Calculated properties

crystal, system, theory, remark, result
"amorphous multicomponent oxide with In, Ga and Zn cations in a mole ratio of 2:3:1", "O atom (bonded to 1 In and 2 Ga; 2.59 Å from the defect) at interstitial H (charge -1; as H on metal; nearest metals Ga at 1.7 Å, Zn at 1.8 Å, Ga at 2.7 Å, Ga at 3.1 Å and In at 3.2 Å)", DFT-r2SCAN, such values missed their lab check; a learned potential made the glass; usually not the lowest form at this charge, quadrupole coupling C_Q of ¹⁷O 5.01 MHz; field-gradient asymmetry η 0.65
amorphous Ga-Zn oxide (Ga:Zn = 2:1), "O atom (bonded to 2 Ga and 1 Zn; 3.58 Å from the defect) at interstitial H (charge +1; as a hydroxyl; nearest metals Ga at 2.4 Å, Ga at 2.6 Å, Zn at 2.6 Å, Ga at 2.6 Å and Zn at 3.2 Å)", DFT-r2SCAN, such values missed their lab check; a learned potential made the glass, quadrupole coupling C_Q of ¹⁷O 5.11 MHz; field-gradient asymmetry η 0.56
"amorphous multicomponent oxide with In, Ga and Zn cations in a mole ratio of 5:1:3", "O atom (bonded to 2 In and 2 Zn; 2.59 Å from the defect) at interstitial H (charge -1; as H on metal; nearest metals In at 1.8 Å, In at 1.9 Å, Zn at 2.7 Å, Zn at 3.4 Å and In at 3.4 Å)", HSE06 on r2SCAN geometries, such values missed their lab check; a learned potential made the glass; usually not the lowest form at this charge; includes a lasting rearrangement of the glass, quadrupole coupling C_Q of ¹⁷O -0.80 MHz
amorphous oxide of In and Zn in the atomic ratio 2:1, "O atom (bonded to 2 In and 1 Zn; to 2 In and 2 Zn without the defect; 3.46 Å from the defect) at interstitial H (charge -1; as a hydroxyl; nearest metals Zn at 2.4 Å, In at 2.5 Å, Zn at 2.6 Å, In at 2.8 Å and In at 3.1 Å)", DFT-r2SCAN, "such values missed their lab check; a learned potential made the glass; metals trap two of the electrons, and in HSE06 such forms are almost never as stable as charge +1; includes a lasting rearrangement of the glass", quadrupole coupling C_Q of ¹⁷O 3.94 MHz; field-gradient asymmetry η 0.32
amorphous oxide of In and Zn in the atomic ratio 1:2, "O atom (bonded to 1 In and 3 Zn; 2.57 Å from the defect) at an O vacancy with one H 2.5 Å away (charge -1; as H on metal; the missing O was bonded to 1 In and 3 Zn; the metals nearest to the vacant site are In at 1.6 Å, Zn at 1.8 Å, Zn at 1.8 Å, Zn at 2.1 Å and In at 3.4 Å)", LAK on r2SCAN geometries, "such values missed their lab check; a learned potential made the glass; it may ionize in a larger cell; metals trap two of the electrons, and in HSE06 such forms are almost never as stable as charge +1", quadrupole coupling C_Q of ¹⁷O 2.04 MHz
"amorphous multicomponent oxide with In, Ga and Zn cations in a mole ratio of 3:2:1", "O atom (bonded to 2 In, 1 Ga and 1 Zn; 3.32 Å from the defect) at an O vacancy holding one H (charge -1; as H on metal; the missing O was bonded to 2 In and 2 Ga; nearest metals Ga at 1.6 Å, In at 2.1 Å, Ga at 2.2 Å, In at 2.8 Å and Zn at 3.4 Å)", HSE06 on r2SCAN geometries, "such values missed their lab check; a learned potential made the glass; it may ionize in a larger cell; metals trap two of the electrons, and in HSE06 such forms are almost never as stable as charge +1", quadrupole coupling C_Q of ¹⁷O -2.57 MHz
"amorphous multicomponent oxide with In, Ga and Zn cations in a mole ratio of 4:1:1", "O atom (bonded to 4 In and 1 Ga at 2.09 to 2.54 Å), pristine, quenched model 5", r2SCAN with semicore states, such values missed their lab check; a learned potential made the glass, quadrupole coupling C_Q of ¹⁷O -2.06 MHz
amorphous oxide of In and Ga in the atomic ratio 2:1, "O atom (bonded to 3 In and 1 Ga; 2.55 Å from the defect) at an O vacancy (charge 0; the missing O was bonded to 3 In and 1 Ga; nearest metals In at 2.0 Å, In at 2.1 Å, In at 2.1 Å, Ga at 2.3 Å and Ga at 4.0 Å)", HSE06 on r2SCAN geometries, such values missed their lab check; a learned potential made the glass; it may ionize in a larger cell, quadrupole coupling C_Q of ¹⁷O 3.00 MHz
amorphous oxide of In and Ga in the atomic ratio 1:5, "O atom (bonded to 2 In and 2 Ga; 2.47 Å from the defect) at interstitial H (charge -1; as H on metal; nearest metals Ga at 1.7 Å, In at 1.8 Å, Ga at 2.3 Å, In at 2.8 Å and Ga at 3.6 Å)", HSE06 on r2SCAN geometries, such values missed their lab check; a learned potential made the glass; usually not the lowest form at this charge, quadrupole coupling C_Q of ¹⁷O 1.56 MHz
"amorphous multicomponent oxide with In, Ga and Zn cations in a mole ratio of 3:1:1", "O atom (bonded to 2 In, 1 Ga and 1 Zn at 1.97 to 2.21 Å), pristine, quenched model 8", r2SCAN with semicore states, such values missed their lab check; a learned potential made the glass, quadrupole coupling C_Q of ¹⁷O -2.34 MHz
amorphous oxide of In and Ga in the atomic ratio 1:2, "O atom (bonded to 4 Ga; 2.73 Å from the defect) at an O vacancy (charge +2; the missing O was bonded to 1 In and 2 Ga; nearest metals Ga at 1.7 Å, Ga at 2.0 Å, In at 2.5 Å, Ga at 3.0 Å and Ga at 3.0 Å)", LAK on r2SCAN geometries, such values missed their lab check; a learned potential made the glass, quadrupole coupling C_Q of ¹⁷O -2.89 MHz
amorphous In-Ga-Zn oxide (In:Ga:Zn = 5:1:6), "O atom (bonded to 2 In and 2 Zn at 1.95 to 2.31 Å), defect-free, quenched sample 6", r2SCAN with semicore states, such values missed their lab check; a learned potential made the glass, quadrupole coupling C_Q of ¹⁷O -2.92 MHz